Q: What does r²SCAN give for Sr2PdAu (#38)?
A: The bulk modulus is 43 GPa.

Q: What does r²SCAN give for TiTaWC3 (#63)?
A: The shear modulus is 230 GPa and the Young's modulus is 561 GPa.

Q: What does r²SCAN give for a (20-21)-oriented surface of Pt3Sn (#194)?
A: The surface energy is 1.45 J/m².

Q: What does r²SCAN+U give for AlVO4 (#152)?
A: The shear modulus is 17 GPa and the Young's modulus is 36 GPa.